First-principles data

- Fe3Co4Ga (space group R-3m, #166), (0001) surface plane: r2SCAN surface energy 2.48 J/m2
- Li4Ni3Sn(PO4)4 (space group Pm, #6): HSE06, on the structure from r²SCAN+U, of the electrons alone, at long wavelengths birefringence 0.049, refractive index 1.762
- Co8Ge (space group I4/mmm): r2SCAN largest atomic moment 1.89 μB, magnetisation 1.65 T, size of the spin polarisation at Fermi level 57 %, lead of parallel spins over the best other order 221 meV per magnetic atom
- Ag6CrCl12 (space group R-3, #148): r2SCAN volume 23.4 Å³/atom
- Sr2CuGa (space group R3m): optB86b-vdW calculated band gap 0.00 eV
- CsCl-type ZrZn, wavelength: 633, thickness: 10: r²SCAN, for the best-conducting or the mean polarisation (remark: above a zero of ε1 at 0.22 eV that is too damped to count) energy of the lowest plasmon for the best-conducting or the mean polarisation 15.27 eV
- chromium potassium sulfate (KCr(SO4)2) (space group C2/m, #12): r²SCAN+U volume 13.5 Å³/atom
- Si2Te (space group Cmcm): optB86b-vdW volume 25.8 Å³/atom
- CaAl2Sb2O7 (space group R32, #155): Boltzmann equation in r²SCAN share of the lattice thermal conductivity that is tunnelling between modes at 300 K by the Boltzmann equation in r2SCAN 3.77 %, ratio of the best direction's lattice thermal conductivity to the worst's at 300 K by the Boltzmann equation in r2SCAN 1.36, lattice thermal conductivity in its worst direction at 300 K by the Boltzmann equation in r2SCAN 4.06 W/(m K), mean width of the phonons, as a share of their frequency, at 300 K by the Boltzmann equation in r2SCAN 1.75 %, mean lattice thermal conductivity at 300 K by the Boltzmann equation in r2SCAN 5.04 W/(m K)
- rock-salt scandium bismuthide: PBEsol shear modulus 33 GPa, Young's modulus 85 GPa
- ilmenite-type magnesium metagermanate: HSE06, with r²SCAN's spin-orbit correction calculated band gap in the photodiode 5.94 eV
- MgRhBi (space group Cmcm): r²SCAN+rVV10, with independent particles film's extinction coefficient k at 248 nm 2.65, film's refractive index n at 248 nm 1.83
- ZnGaAlS4 (space group I-4, #82): Boltzmann equation in r²SCAN+rVV10 ratio of the best direction's lattice thermal conductivity to the worst's at 300 K by the Boltzmann equation in r2SCAN 1.26, lattice thermal conductivity in its worst direction at 300 K by the Boltzmann equation in r2SCAN 11.94 W/(m K), mean width of the phonons, as a share of their frequency, in r2SCAN with dispersion forces at 300 K 0.8 %, mean lattice thermal conductivity at 300 K by the Boltzmann equation in r2SCAN 12.98 W/(m K)
- GaCrSe3 (space group Pnma), gap: own, wavelength: 365, period: 100, width: 30, height: 150: r²SCAN with the gap of VASP's r²SCAN+rVV10, with independent particles film's refractive index n at 365 nm 3.09, film's extinction coefficient k at 365 nm 1.18
- Y2CuGaGe2 (space group P-6m2, #187): r2SCAN resistivity times mean free path 16.3 10⁻¹⁶ Ω m², resistivity times mean free path, along the best axis 11.6 10⁻¹⁶ Ω m², resistivity times mean free path, along the worst axis 83.2 10⁻¹⁶ Ω m², spin polarisation of the current, negative for the minority spin 0.00 %
- LaAg4Ga2 (space group Cmmm, #65): PBEsol density 8.70 g/cm³, energy above competing phases 14 meV/atom, states at Fermi level 0.50 per eV per atom
- ilmenite-type CuVO3 (space group R-3, #148), (0001) surface plane: r2SCAN ionization potential 4.83 eV
- ordered Al2CSe0.5S0.5 (space group P3m1, #156): r²SCAN with the gap of HSE06, with independent particles film's extinction coefficient k at 193 nm 1.90, film's refractive index n at 193 nm 3.30
- La(CO3)F (space group P-62m): r²SCAN+rVV10 magnetic moment 0.00 μB/atom
- Y5Mg4Ru4 (space group I4/mmm), spin-orbit: if heavy: phonons alone in r²SCAN, at 300 K phonon-limited resistivity at 300 K 10.26 μΩ cm, mean free path of electrons at 300 K in r2SCAN, with any correction for spin-orbit coupling 14.3 nm
- MgGa2SiN4 (space group I-42m, #121): r2SCAN lattice thermal conductivity along a at 300 K by the Boltzmann equation in r2SCAN 88.99 W/(m K), lattice thermal conductivity along b at 300 K by the Boltzmann equation in r2SCAN 88.99 W/(m K), lattice thermal conductivity along c at 300 K by the Boltzmann equation in r2SCAN 80.96 W/(m K), free path beyond which half of the heat is carried at 300 K by the Boltzmann equation in r2SCAN 296.4 nm, mean lattice thermal conductivity with one isotope of each element at 300 K by the Boltzmann equation in r2SCAN 92.23 W/(m K), share of the heat-carrying phonons' scattering that is by four-phonon collisions at 300 K by the Boltzmann equation in r2SCAN 2.0 %
- zinc-blende gallium arsenide: PBEsol, Reuss's bound at 300 K Reuss bulk modulus at 300 K by PBEsol 67.5 GPa [experimental value: bulk modulus = 75.5 GPa]
- Y6CN2 (space group C2/m), (010) surface: r2SCAN work function 3.03 eV
- V3Te (space group Pm-3n, #223), (100) surface plane: r2SCAN surface energy 1.95 J/m2